Simulation summary

- potassium uranate (#139): DFT-PBEsol static relative permittivity 12.9
- Li7TaO6 (#146), +1% equibiaxial strain in (10-10): DFT-HSE06 (remark: doubtful) electron band mass 2.41 m_e